amorphous HfO2 surface with an OH density of 6.7 nm⁻², reaction O-H* + HfCp(OMe)3 → O-Hf(C5H5)(OMe)2* + MeOH (HfCp(OMe)3 = (cyclopentadienyl)trimethoxohafnium) at a full inhibitor layer of aniline (bound by aniline + OH* → C6H6N* + H2O; 4.2 per nm²), less one molecule per cell,, supercell area of 1.19 nm² | optB88-vdW//r²SCAN+rVV10 (remark: not checked against measurements; one patch of a glass that a learned potential made; the top may be a constrained point on the way into the layer) | saddle-point energy relative to the isolated reactants: -0.58 eV | shift of the transition-state energy by the inhibitor, inhibited less uninhibited surface, each at its best site: 1.28 eV
clean Ru(0001) surface, reaction C12H28NSi* → CH2* + C11H26NSi* at a full inhibitor layer of (dimethylamino)dimethyl(octyl)silane (bound by SiMe2(nOct)(NMe2) → SiC12H28N* + ½ H2; 1.9 per nm²), supercell area of 1.57 nm² | optB88-vdW//r²SCAN+rVV10 (remark: r2SCAN+rVV10 missed its lab check on layers' densities and losses; some of the layer's molecules broke further as it was packed; the reference surface relaxed to a lower form) | kinetic barrier: 0.36 eV
amorphous Ta2O5 with 4.7 OH per nm², carrying the product of O-H* + Mo(NMe2)4 → O-Mo(NMe2)3* + HNMe2 (with further changes of bonds), reaction Mo(NMe2)2(NMe2·H)* + H2 → MoH(NMe2)(NMe2·H)* + HNMe2, lateral cell area 1.27 nm², under 10 Pa of gas | transition-state theory on optB88-vdW//r²SCAN+rVV10 (remark: not checked against measurements; one patch of a glass that a learned potential made; the precursor's own reaction is doubtful; the slab has a lower form) | Arrhenius activation energy of the reaction from the adsorbed state at 250 °C: 1.01 eV | lg(k/s⁻¹) for the reaction starting from the adsorbed state, 250 °C: 1.4 | log10 k_r (reverse reaction, k_r in s⁻¹) at 250 °C: 6.4 | Arrhenius-form activation energy for release of the gaseous product from the surface at 250 °C: 0.71 eV | log10 of the desorption rate constant of the gaseous product in s⁻¹ at 250 °C: 10.6 | log10 of the reactive sticking coefficient at 250 °C: -11.3
bare TiN(100), H2 adsorbed on a full inhibitor layer of acetic acid (bound by AcOH → C2H3O2* + ½ H2; 5.6 per nm²), 1.78 nm² cell, gas at 10 Pa | transition-state theory on r²SCAN+rVV10 (remark: this method missed its lab check on layers' densities and losses) | log₁₀ of the equilibrium fractional surface coverage of the undissociated molecule at 250 °C, reactions excluded: -8.2
non-crystalline TiO2 with 4.1 OH nm⁻², on which O-H* + MoOCl4 → O-MoOCl3* + HCl has taken place, reaction MoOCl3* + H2 → MoHOCl2* + HCl, lateral cell area 1.46 nm², under 10 Pa of gas | transition-state theory on rev-vdW-DF2//r²SCAN+rVV10 (remark: not checked against measurements; an unconfirmed saddle; one patch of a glass that a learned potential made; with estimated vibrations) | log10 of the net rate per site in s⁻¹ at 150 °C, ignoring competing reactions: -5.9 | log10 of the net rate per site in s⁻¹ at 250 °C, ignoring competing reactions: -3.8 | log10 of the net rate per site in s⁻¹ at 350 °C, ignoring competing reactions: -2.4 | log10 of the net rate per site in s⁻¹ at 450 °C, ignoring competing reactions: -1.4
clean W(110) surface, reaction [C4H9S]* + SiH2I2 → I* + [C4H9S]SiH2I* at a full inhibitor layer of butanethiol (bound by BuSH → C4H9S* + ½ H2; 6.1 per nm²), less one molecule per cell,, lateral cell area 1.48 nm², under 10 Pa of gas | transition-state theory on r²SCAN+rVV10 (remark: not checked against measurements; from a constrained structure, not a true saddle; the reference layer relaxed to a lower form; the top may be a constrained point on the way into the layer; with estimated vibrations) | Arrhenius activation energy of the reaction from the adsorbed state at 400 °C: 0.03 eV | log10 of the pre-exponential factor for the reaction from the adsorbed state in s⁻¹ at 400 °C: 13.2 | lg(k/s⁻¹) for the reaction starting from the adsorbed state, 400 °C: 12.9 | log10 of the reactive sticking coefficient at 400 °C: -1.9
amorphous SiO2 with 4.1 OH per nm², reaction C8H18O3P* + H2 → OctPO3H2 + H* at a full inhibitor layer of octylphosphonic acid (bound by OctPO3H2 + OH* → PC8H18O3* + H2O; 4.1 per nm²), 1.45 nm² cell, gas at 10 Pa | transition-state theory on r²SCAN+rVV10 (remark: this method missed its lab check on layers' densities and losses; one patch of a glass that a learned potential made; the loss may only thin the layer; the reference surface relaxed to a lower form; the slab has a lower form) | log10 of the net rate per site in s⁻¹ at 150 °C, ignoring competing reactions: -17.0 | log10 of the net rate per site in s⁻¹ at 250 °C, ignoring competing reactions: -13.0 | log10 of the net rate per site in s⁻¹ at 350 °C, ignoring competing reactions: -10.4 | log10 of the net rate per site in s⁻¹ at 450 °C, ignoring competing reactions: -8.6
wurtzite-type CoO(0001) surface with a bridging OH coverage of 5.7 nm⁻² (model of the native oxide of Co), reaction RuCpEt(CO)2 → Ru(C5H5)Et(CO)* + CO (RuCpEt(CO)2 = dicarbonyl(cyclopentadienyl)(ethyl)ruthenium), supercell area of 1.40 nm² | rev-vdW-DF2//r²SCAN+rVV10 (remark: r2SCAN+rVV10 missed its lab check on barriers; a higher saddle may lie on the way; this method nearly closes the oxide's gap) | barrier height measured from the adsorbed state: 1.50 eV | saddle-point energy relative to the isolated reactants: 0.97 eV
H-terminated Si(110) (one H per top-layer Si atom), tricarbonyl(2,3-dimethylbutadiene)ruthenium adsorbed, lateral cell area 1.25 nm², under 10 Pa of gas | transition-state theory on rev-vdW-DF2//r²SCAN+rVV10 (remark: not checked against measurements) | log₁₀ of the equilibrium fractional surface coverage of the undissociated molecule at 250 °C, reactions excluded: -10.4
H/Ge(100)-(2×1) at one H per dimer atom, reaction PH2(tBu) → PH2* + tBu* (PH2(tBu) = (tert-butyl)phosphine), supercell area of 1.28 nm² | optB88-vdW//r²SCAN+rVV10 (remark: not checked against measurements) | reaction energy to the adsorbed products, relative to the separated reactants: 0.87 eV
amorphous MoO3 with 4.1 × 10¹⁴ OH/cm² (model of Mo native oxide), reaction C4H12NOSi* + H* → C4H13NOSi at a full inhibitor layer of bis(dimethylamino)dimethylsilane (bound by SiMe2(NMe2)2 + H* → SiC4H12N* + C2H7N; 2.0 per nm²), supercell area of 1.46 nm² | transition-state theory on rev-vdW-DF2//r²SCAN+rVV10 (remark: r2SCAN+rVV10 missed its lab check on layers' densities and losses; one patch of a glass that a learned potential made) | log10 of the net rate per site in s⁻¹ at 150 °C, ignoring competing reactions: -4.6 | log10 of the net rate per site in s⁻¹ at 250 °C, ignoring competing reactions: -1.2 | log10 of the net rate per site in s⁻¹ at 350 °C, ignoring competing reactions: 1.2 | log10 of the net rate per site in s⁻¹ at 450 °C, ignoring competing reactions: 2.8
hydroxylated (0001) face of hexagonal La2O3 at an areal OH density of 10.0 nm⁻², bis(ethylcyclopentadienyl)ruthenium adsorbed on a full inhibitor layer of aniline (bound by aniline + OH* → C6H6N* + H2O; 3.3 per nm²), less one molecule per cell,, lateral cell area 1.20 nm², under 10 Pa of gas | transition-state theory on r²SCAN+rVV10 (remark: not checked against measurements; the slab has a lower form; the surface has many forms, and lower ones may exist; with estimated vibrations) | log₁₀ of the equilibrium fractional surface coverage of the undissociated molecule at 250 °C, reactions excluded: -6.1
clean Cu(111) surface, reaction Hf(NMe2)4 → C8H23HfN4* + H* (by C-H scission; Hf(NMe2)4 = tetrakis(dimethylamido)hafnium) at a full inhibitor layer of 1,3-diisopropylimidazol-2-ylidene (bound by IiPr → IiPr*; 1.3 per nm²), less one molecule per cell,, lateral cell area 1.48 nm², under 10 Pa of gas | transition-state theory on r²SCAN+rVV10 (remark: not checked against measurements; an unconfirmed saddle; assumes that the H is carried off; no path to this product was searched; with estimated vibrations) | log10 of the net rate per site in s⁻¹ at 150 °C, ignoring competing reactions: 2.8 | log10 of the net rate per site in s⁻¹ at 250 °C, ignoring competing reactions: 1.6 | log10 of the net rate per site in s⁻¹ at 350 °C, ignoring competing reactions: 0.5
clean Ir(111) surface, tricarbonyl(trimethylenemethane)ruthenium adsorbed on a full inhibitor layer of (dimethylamino)trimethylsilane (bound by SiMe3(NMe2) → SiC5H14N* + ½ H2; 1.9 per nm²), less one molecule per cell,, supercell area of 1.59 nm² | r²SCAN+rVV10 | nearest-neighbour distance from the molecule's C to surface Ir: 2.14 angstrom | height of the precursor Ru atom above the topmost heavy atom of the undisturbed layer: -0.6 angstrom | Bader charge of the adsorbate: -0.43 e
amorphous WO3 with 4.1 OH per nm² (a model of tungsten's native oxide), carrying the product of O-H* + Mo(MeCp)(CO)2(NO) → O-Mo(CO)2(NO)* + MeCpH, reaction Mo(CO)2(NO)* + H2 → Mo(CO)(NO)(H2)* + CO, 1.46 nm² cell, gas at 10 Pa | transition-state theory on optB88-vdW//r²SCAN+rVV10 (remark: not checked against measurements; an approximate top, which may be no true saddle; includes a rearrangement of the surface; one patch of a glass that a learned potential made; the precursor's own reaction is doubtful) | log10 of the net rate per site in s⁻¹ at 150 °C, ignoring competing reactions: -10.1 | log10 of the net rate per site in s⁻¹ at 250 °C, ignoring competing reactions: -7.3 | log10 of the net rate per site in s⁻¹ at 350 °C, ignoring competing reactions: -5.4 | log10 of the net rate per site in s⁻¹ at 450 °C, ignoring competing reactions: -4.0
bare Co(0001), reaction CoCp2 → C10H9Co* + H* (by C-H scission; CoCp2 = bis(cyclopentadienyl)cobalt) at a full inhibitor layer of acetic acid (bound by AcOH → C2H3O2* + ½ H2; 6.8 per nm²), 1.47 nm² cell | r²SCAN+rVV10 (remark: an unconfirmed saddle; the inhibitors move aside, over an unknown barrier) | reacting C-H distance at the transition state: 1.72 angstrom | reacting H-Co distance at the transition state: 1.49 angstrom | reacting C-Co distance at the transition state: 1.91 angstrom
a-Si3N4 surface bearing 4.3 NH2 groups and 4.3 NH groups per nm², reaction [C8H17O3P]H* + HfCl4 → [C8H17O3P]HfCl3* + HCl at a full inhibitor layer of octylphosphonic acid (bound by OctPO3H2 + NH2* → PC8H18O3* + NH3; 4.3 per nm²), supercell area of 1.16 nm² | r²SCAN+rVV10 (remark: not checked against measurements; from a constrained structure, not a true saddle; its edge-sharing tetrahedra may be unusually reactive; one patch of a glass that a learned potential made; the slab has a lower form; the top may be a constrained point on the way into the layer) | saddle-point energy relative to the isolated reactants: 1.12 eV
bare cubic TaN(100), distorted, reaction MoO2(acac)2 → C10H13MoO6* + H* (by C-H scission, on the surface's metal atoms; MoO2(acac)2 = bis(acetylacetonato)dioxomolybdenum), 1.54 nm² cell | RPBE//r²SCAN+rVV10 (remark: r2SCAN+rVV10 missed its lab check on barriers; a structure isn't fully relaxed; crowded by its periodic images; its electronic state is in doubt; other bonds change too; the adsorbed molecule has a nearly broken bond; the ideal slab's distortion is peculiar to this cell) | barrier height measured from the adsorbed state: 0.61 eV
hydroxylated wurtzite ZnO(0001) (5.6 bridging OH/nm²), reaction C3H9OSi* + H* → C3H10OSi at a full inhibitor layer of (dimethylamino)trimethylsilane (bound by SiMe3(NMe2) + H* → SiC3H9* + C2H7N; 2.8 per nm²), supercell area of 1.44 nm² | optB88-vdW//r²SCAN+rVV10 (remark: r2SCAN+rVV10 missed its lab check on layers' densities and losses; the polar slab has an unscreened field) | reaction energy excluding product desorption: 1.01 eV | energy change of reaction, with the gaseous product released from the surface: 2.65 eV | by-product desorption energy: 1.64 eV
clean tungsten-terminated WC(0001), MoO2Cl2 adsorbed on a full inhibitor layer of aniline (bound by aniline → C6H6N* + ½ H2; 3.4 per nm²), less one molecule per cell,, lateral cell area 0.88 nm², under 10 Pa of gas | transition-state theory on optB88-vdW//r²SCAN+rVV10 (remark: not checked against measurements; the layer has a lower form; with estimated vibrations) | log₁₀ of the equilibrium fractional surface coverage of the undissociated molecule at 400 °C, reactions excluded: 0.0
bare Mo(110), MoO2Cl2 adsorbed on a full inhibitor layer of (dimethylamino)dimethyl(3,3,3-trifluoropropyl)silane (bound by SiMe2(C2H4CF3)(NMe2) → SiC7H15NF3* + ½ H2; 2.0 per nm²), less one molecule per cell,, 1.54 nm² cell | transition-state theory on rev-vdW-DF2//r²SCAN+rVV10 (remark: not checked against measurements; with estimated vibrations) | k_B T² d ln k_des/dT for molecular desorption at 400 °C: 4.91 eV | log10 k_des (k_des in s⁻¹) for desorption of the intact molecule at 250 °C: -29.1 | log10 k_des (k_des in s⁻¹) for desorption of the intact molecule at 400 °C: -18.6 | log10 k_des (k_des in s⁻¹) for desorption of the intact molecule at 550 °C: -11.9
amorphous Al2O3 surface with an OH density of 7.2 nm⁻², reaction O-H* + Mo(NtBu)2(NMe2)2 → O-Mo(NtBu)2(NMe2)* + HNMe2 (Mo(NtBu)2(NMe2)2 = bis(tert-butylimido)bis(dimethylamido)molybdenum) at a full inhibitor layer of ethanol (bound by EtOH + OH* → C2H5O* + H2O; 5.4 per nm²), less one molecule per cell,, lateral cell area 1.11 nm², under 10 Pa of gas | transition-state theory on HSE06-D3(BJ)//r²SCAN+rVV10 (remark: not checked against measurements; crowded by its periodic images; from a constrained structure, not a true saddle; one patch of a glass that a learned potential made; the slab has a lower form; the top may be a constrained point on the way into the layer; with estimated vibrations) | log10 of the net rate per site in s⁻¹ at 150 °C, ignoring competing reactions: -22.6 | log10 of the net rate per site in s⁻¹ at 250 °C, ignoring competing reactions: -19.4 | log10 of the net rate per site in s⁻¹ at 350 °C, ignoring competing reactions: -17.2
amorphous InGaZnO4 with 6.9 OH per nm², reaction MoF6 → MoF5* + F* (with one of the surface's O pulled off it and onto the Mo), 1.16 nm² cell, gas at 10 Pa | transition-state theory on rev-vdW-DF2//r²SCAN+rVV10 (remark: this method missed its lab check on sticking probabilities; a lower, reacted state exists; an approximate top, which may be no true saddle; one patch of a glass that a learned potential made; other bonds change too; the saddle covers only part of the step; the saddle may be that of another motion; the slab has a lower form; with estimated vibrations) | log10 k_r (reverse reaction, k_r in s⁻¹) at 250 °C: 10.4
hydroxylated m-ZrO2(-111) with 4.5 bridging OH/nm², reaction O-H* + Zr(NMe2)4 → O-Zr(NMe2)3* + HNMe2 (Zr(NMe2)4 = tetrakis(dimethylamido)zirconium) at a full inhibitor layer of butanethiol (bound by BuSH + OH* → C4H9S* + H2O; 3.0 per nm²), less one molecule per cell,, supercell area of 1.33 nm² | r²SCAN+rVV10 (remark: not checked against measurements; an unconfirmed saddle; other bonds change too) | saddle-point energy relative to the isolated reactants: -1.20 eV | barrier height measured from the adsorbed state: 0.39 eV | shift of the transition-state energy by the inhibitor, inhibited less uninhibited surface, each at its best site: 1.39 eV